DFT results

Compound, System, Functional, Remark, Result
amorphous SiO2 with 4.1 Si-CH3 per nm², "reaction Ru(tmm)(CO)3 → Ru(tmm)(CO)2* + CO (Ru(tmm)(CO)3 = tricarbonyl(trimethylenemethane)ruthenium), 1.45 nm² cell, gas at 10 Pa", transition-state theory on rev-vdW-DF2//r2SCAN+rVV10, this method missed its lab check on sticking probabilities; may include the release of crowding strain; one patch of a glass that a learned potential made; the saddle may be that of another motion; the slab may have a lower form, "log10 of net reaction events per site per second at 150 °C, disregarding competing reactions -15.2; log10 of net reaction events per site per second at 250 °C, disregarding competing reactions -11.9; log10 of net reaction events per site per second at 350 °C, disregarding competing reactions -9.7; log10 of net reaction events per site per second at 450 °C, disregarding competing reactions -8.0"
non-crystalline HfO₂ with 6.7 surface OH groups per square nanometer, "reaction O-H* + Hf(NMe2)4 → O-Hf(NMe2)3* + HNMe2 (Hf(NMe2)4 = tetrakis(dimethylamido)hafnium) at a full inhibitor layer of butylphosphonic acid (bound by BuPO3H2 + OH* → PC4H10O3* + H2O; 3.3 per nm²), less one molecule per cell,, supercell area 1.19 nm², p_gas = 10 Pa", transition-state theory on HSE06-D3(BJ)//r2SCAN+rVV10, not checked against measurements; one patch of a glass that a learned potential made; other bonds change too; with estimated vibrations, "log10 of net reaction events per site per second at 150 °C, disregarding competing reactions 3.9; log10 of net reaction events per site per second at 250 °C, disregarding competing reactions 2.3; log10 of net reaction events per site per second at 350 °C, disregarding competing reactions 0.9"
clean TiN(100) surface, "reaction [C2H3O2]* + Ru(C6H6)(chd) → [C2H3O2]Ru(C6H6)* + chd (Ru(C6H6)(chd) = (benzene)(1,3-cyclohexadiene)ruthenium) at a full inhibitor layer of acetic acid (bound by AcOH → C2H3O2* + ½ H2; 5.6 per nm²), supercell area 1.78 nm², p_gas = 10 Pa", transition-state theory on rev-vdW-DF2//r2SCAN+rVV10, "not checked against measurements; a higher saddle may lie on the way; a spectator ligand has slipped on or left its metal; from a constrained structure, not a true saddle; the constraint may raise the top; with estimated vibrations", "log10 of net reaction events per site per second at 150 °C, disregarding competing reactions -50.6; log10 of net reaction events per site per second at 250 °C, disregarding competing reactions -41.1; log10 of net reaction events per site per second at 350 °C, disregarding competing reactions -34.7"
clean (0001) surface of ruthenium, "reaction HfCp(NMe2)3 → Hf(C5H5)(NMe2)2* + NMe2* (HfCp(NMe2)3 = (cyclopentadienyl)tris(dimethylamido)hafnium) at a full inhibitor layer of butanal (bound by butanal → C4H7O* + ½ H2; 3.8 per nm²), less one molecule per cell,, supercell area 1.57 nm², p_gas = 10 Pa", transition-state theory on r2SCAN+rVV10, "not checked against measurements; from a constrained structure, not a true saddle; the inhibitors move aside, over an unknown barrier; the product can fall back, so it assumes a further step that takes 1 s; the top may be a constrained point on the way into the layer; with estimated vibrations", "log10 of net reaction events per site per second at 150 °C, disregarding competing reactions -9.1; log10 of net reaction events per site per second at 250 °C, disregarding competing reactions -9.7; log10 of net reaction events per site per second at 350 °C, disregarding competing reactions -11.4"
clean (001) surface of C54-TiSi₂, "reaction HfCl4 → HfCl3* + Cl* at a full inhibitor layer of acetic acid (bound by AcOH → C2H3O2* + H*; 3.2 per nm²), supercell area 1.57 nm², p_gas = 10 Pa", transition-state theory on optB88-vdW//r2SCAN+rVV10, "not checked against measurements; from a constrained structure, not a true saddle; the product can fall back, so it assumes a further step that takes 1 s; the slab has a lower form; with estimated vibrations", "log10 of net reaction events per site per second at 150 °C, disregarding competing reactions -2.6; log10 of net reaction events per site per second at 250 °C, disregarding competing reactions -2.1; log10 of net reaction events per site per second at 350 °C, disregarding competing reactions -2.5"
non-crystalline Al₂O₃ with 7.2 surface OH groups per square nanometer, "reaction MoF6 → MoF5* + F* at a full inhibitor layer of butylphosphonic acid (bound by BuPO3H2 + OH* → PC4H10O3* + H2O; 5.4 per nm²), supercell area 1.11 nm², p_gas = 10 Pa", transition-state theory on optB88-vdW//r2SCAN+rVV10, "not checked against measurements; from a constrained structure, not a true saddle; one patch of a glass that a learned potential made; the final products' energy is unknown; the reference layer relaxed to a lower form; the slab has a lower form; with estimated vibrations", "log10 of net reaction events per site per second at 250 °C, disregarding competing reactions -55.2; log10 of net reaction events per site per second at 400 °C, disregarding competing reactions -43.2; log10 of net reaction events per site per second at 550 °C, disregarding competing reactions -35.5"
non-crystalline Si₃N₄ with 4.3 surface NH₂ and 4.3 surface NH per square nanometer, "reaction [C2H3O2]* + Mo(MeCp)(CO)2(NO) → [C2H3O2]Mo(MeCp)(CO)(NO)* + CO (Mo(MeCp)(CO)2(NO) = dicarbonyl(methylcyclopentadienyl)(nitrosyl)molybdenum) at a full inhibitor layer of acetic acid (bound by AcOH + NH2* → C2H3O2* + NH3; 4.3 per nm²), supercell area 1.16 nm², p_gas = 10 Pa", transition-state theory on ωB97M-V//r2SCAN+rVV10, not checked against measurements; an unconfirmed saddle; its edge-sharing tetrahedra may be unusually reactive; one patch of a glass that a learned potential made; the slab has a lower form; with estimated vibrations, "log10 of net reaction events per site per second at 150 °C, disregarding competing reactions -14.4; log10 of net reaction events per site per second at 250 °C, disregarding competing reactions -12.0; log10 of net reaction events per site per second at 350 °C, disregarding competing reactions -10.3"
clean (110) surface of tungsten, "reaction [C2H5S]* + Hf(NMe2)4 → NMe2* + [C2H5S]Hf(NMe2)3 (Hf(NMe2)4 = tetrakis(dimethylamido)hafnium) at a full inhibitor layer of diethyl sulfide (bound by Et2S → C2H5S* + C2H5*; 2.7 per nm²), less one molecule per cell,, supercell area 1.48 nm², p_gas = 10 Pa", transition-state theory on rev-vdW-DF2//r2SCAN+rVV10, "not checked against measurements; from a constrained structure, not a true saddle; the products lie above the transition state; with estimated vibrations", "log10 of net reaction events per site per second at 150 °C, disregarding competing reactions -13.5; log10 of net reaction events per site per second at 250 °C, disregarding competing reactions -12.2; log10 of net reaction events per site per second at 350 °C, disregarding competing reactions -11.3"
wurtzite CoO(0001) with 5.7 bridging OH per nm² (a model of native cobalt oxide), "reaction [C5H7O2]* + MoCl5 → Cl* + [C5H7O2]MoCl4* at a full inhibitor layer of acetylacetone (enol) (bound by Hacac + OH* → C5H7O2* + H2O; 2.8 per nm²), less one molecule per cell,, supercell area 1.40 nm², p_gas = 10 Pa", transition-state theory on HSE06-D3(BJ)//r2SCAN+rVV10, "not checked against measurements; in the adsorbed product the ligand only bridges to the surface; its electronic state is in doubt; other bonds change too; the product can fall back, so it assumes a further step that takes 1 s; with estimated vibrations", "log10 of net reaction events per site per second at 250 °C, disregarding competing reactions -21.2; log10 of net reaction events per site per second at 400 °C, disregarding competing reactions -16.4; log10 of net reaction events per site per second at 550 °C, disregarding competing reactions -13.3"
clean (111) surface of copper, "reaction Ru(tmm)(CO)3 → Ru(tmm)(CO)2* + CO* (Ru(tmm)(CO)3 = tricarbonyl(trimethylenemethane)ruthenium) at a full inhibitor layer of ethanethiol (bound by EtSH → C2H5S* + ½ H2; 6.1 per nm²), less one molecule per cell,, supercell area 1.48 nm², p_gas = 10 Pa", transition-state theory on r2SCAN+rVV10, "not checked against measurements; a surface atom is drawn up, over an unknown barrier; from a constrained structure, not a true saddle; the product can fall back, so it assumes a further step that takes 1 s; with estimated vibrations", "log10 of net reaction events per site per second at 150 °C, disregarding competing reactions -24.5; log10 of net reaction events per site per second at 250 °C, disregarding competing reactions -22.3; log10 of net reaction events per site per second at 350 °C, disregarding competing reactions -20.8"
"Cu₂O(100) with bridging OH at an areal density of 5.6/nm², standing in for copper's native oxide", "reaction CoCp(CO)2 → C7H4CoO2* + H* (by C-H scission; CoCp(CO)2 = dicarbonyl(cyclopentadienyl)cobalt), supercell area 1.43 nm², p_gas = 10 Pa", transition-state theory on HSE06-D3(BJ)//r2SCAN+rVV10, "r2SCAN+rVV10 missed its lab check on sticking probabilities; a by-product's leaving isn't counted; the product can fall back, so it assumes a further step that takes 1 s; with estimated vibrations", "log10 of net reaction events per site per second at 150 °C, disregarding competing reactions -6.6; log10 of net reaction events per site per second at 250 °C, disregarding competing reactions -5.5; log10 of net reaction events per site per second at 350 °C, disregarding competing reactions -5.8; log10 of net reaction events per site per second at 450 °C, disregarding competing reactions -6.9"
clean (110) surface of molybdenum, "reaction [C4H10O3P]* + Mo(cht)(CO)3 → [C4H10O3P]Mo(cht)(CO)2* + CO (Mo(cht)(CO)3 = tricarbonyl(cycloheptatriene)molybdenum) at a full inhibitor layer of butylphosphonic acid (bound by BuPO3H2 → PC4H10O3* + ½ H2; 5.9 per nm²), less one molecule per cell,, supercell area 1.54 nm², p_gas = 10 Pa", transition-state theory on r2SCAN+rVV10, "not checked against measurements; a structure isn't fully relaxed; from a constrained structure, not a true saddle; the final products' energy is unknown; the reference layer relaxed to a lower form; with estimated vibrations", "log10 of net reaction events per site per second at 150 °C, disregarding competing reactions -55.3; log10 of net reaction events per site per second at 250 °C, disregarding competing reactions -45.6; log10 of net reaction events per site per second at 350 °C, disregarding competing reactions -38.9"
non-crystalline Ta₂O₅ with 4.7 surface OH groups per square nanometer, "reaction O-H* + MoCl5 → O-MoCl4* + HCl, supercell area 1.27 nm², p_gas = 10 Pa", transition-state theory on rev-vdW-DF2//r2SCAN+rVV10, this method missed its lab check on sticking probabilities; a higher saddle may lie on the way; includes a surface proton's move; one patch of a glass that a learned potential made; other bonds change too; the slab has a lower form; with estimated vibrations, "log10 of net reaction events per site per second at 150 °C, disregarding competing reactions 4.2; log10 of net reaction events per site per second at 250 °C, disregarding competing reactions 4.1; log10 of net reaction events per site per second at 350 °C, disregarding competing reactions 4.1; log10 of net reaction events per site per second at 450 °C, disregarding competing reactions 4.1"
"NH₂/NH₃-terminated AlN(0001), with NH₂ on 3/4 and NH₃ on 1/4 of the topmost Al atoms", "reaction N-H* + Ru(cymene)(chd) → N-Ru(cymene)(chd·H)* (Ru(cymene)(chd) = (1,3-cyclohexadiene)(p-cymene)ruthenium), supercell area 1.00 nm², p_gas = 10 Pa", transition-state theory on r2SCAN+rVV10, "this method missed its lab check on sticking probabilities; a higher saddle may lie on the way; a lower path may exist; crowded by its periodic images; includes a surface proton's move; the polar slab has an unscreened field; the product can fall back, so it assumes a further step that takes 1 s", "log10 of net reaction events per site per second at 150 °C, disregarding competing reactions -21.6; log10 of net reaction events per site per second at 250 °C, disregarding competing reactions -20.4; log10 of net reaction events per site per second at 350 °C, disregarding competing reactions -19.6; log10 of net reaction events per site per second at 450 °C, disregarding competing reactions -19.0"